Computed values

DFT-r2SCAN run on Bi4MoWO12 [Cm] (remark: doubtful: the cell and its end members may not have kept one structure) finished: energy of mixing from Bi2WO6 and Bi2MoO6 in the C2/m structure = -0.252 meV/atom